DFT results

According to r²SCAN+rVV10, an isolated Al adatom at the A-type step (square microfacet) of Au(111) (remark: the adatom is metastable, as it's lower once it enters or rearranges the surface) has a first-neighbour Au distance at the step foot of 2.50 Å, a Bader charge at the step's foot of 1.72 e and an absolute Hirshfeld spin moment at the foot of the step of 0.00 μB.